1. Mo2S3 [P21/m]: r2SCAN (remark: the magnetic order is undecided) net moment 0.03 μB/atom
2. mu-Fe7Ta6: r2SCAN net moment 0.00 μB/atom